{"formula": "TcNb2Ta2", "sg": "I4/mmm, no. 139", "xc": "DFT-r2SCAN", "L* (CIELAB colour)": 79, "a* (CIELAB colour)": 2, "b* value": 0.00, "CIELAB chroma C*": 2}
{"formula": "Ru2WV3", "sg": "P4/mmm, no. 123", "xc": "DFT-r2SCAN", "L* (CIELAB colour)": 82, "a* (CIELAB colour)": 0.00, "b* value": -1, "CIELAB chroma C*": 1}
{"formula": "OsZrP", "sg": "Pnma, no. 62", "xc": "DFT-r2SCAN", "L* (CIELAB colour)": 76, "a* (CIELAB colour)": 1, "b* value": 2, "CIELAB chroma C*": 2}
{"formula": "W5NbTa4", "sg": "P4/mmm, no. 123", "xc": "DFT-r2SCAN", "L* (CIELAB colour)": 76, "a* (CIELAB colour)": 4, "b* value": 0.00, "CIELAB chroma C*": 4}